Simulation summary

[rev-vdW-DF2] splitting of adsorbed SiIOH into adsorbed SiOH and one iodine adatom on the silicon-terminated (10-11) plane of hexagonal MoSi2 (remark: the saddle has no imaginary mode on a rigid slab; the barrier may be too low, as DFT didn't follow the whole path): transition-state Si–I bond length for the bond being broken = 4.03 Å, q_ads(TS), net Bader charge = -0.29 e, ZPE difference between transition state and initial state = -0.03 eV